Simulation summary

Al–Me-amd bond scission in Al(Me-amd)(C2H5)* to Al(C2H5)* + Me-amd* on the Al/Ru-terminated RuAl(110) slab, Me-amd: N,N'-dimethylacetamidinate; r2SCAN+rVV10//rev-vdW-DF2 (remark: this method puts whole depositions too far uphill; the slab's lower magnetic state isn't used); energy change of the surface reaction, each species adsorbed on its own 0.02 eV
reaction Ru(PhEt)* → Ru(cyclo[C(CH2CH2)CHCHCHCHCH])* + H* on Ru(10-15) precovered with 13.3 O per nm², 1.35 nm² cell, PhEt: ethylbenzene; optB88-vdW//rev-vdW-DF2 (remark: this method puts whole depositions too far uphill; the layer rearranges into a higher form than its reference, and a lower one may exist; the search may have missed a lower arrangement of the layer); energy change of the surface reaction, each species adsorbed on its own 1.26 eV
the reaction HCOOH* → COOH* + H* on Ir(111) precovered with 2.9 CH2CHCH2 per nm², 1.03 nm² cell; r2SCAN+rVV10//rev-vdW-DF2 (remark: not checked against measurements); energy change of the surface reaction, each species adsorbed on its own -1.01 eV
a-SiO2 with 4.1 OH/nm², etch step (*O)2Si(OH)2 + HF(g) + NH3(g) → (*O)SiF(OH)2 + *OH + NH3(g) (HF breaking the Si-O back bond, with NH3 as the proton's relay), one Si at the site coordinated before the step to O at 1.60, 1.63, 1.64 and 1.64 Å, 1.45 nm² simulation cell; rev-vdW-DF2//r2SCAN+rVV10 (remark: not checked against measurements; one patch of a glass that a learned potential made; one site of one small amorphous model; the surface is metastable, as it has a lower form); reaction energy from the separated reactants to the separated products -0.46 eV; best-site net reaction energy including product desorption, relative to the separated reactants -0.81 eV; energy of the adsorbed products relative to the separated reactants, before desorption -1.16 eV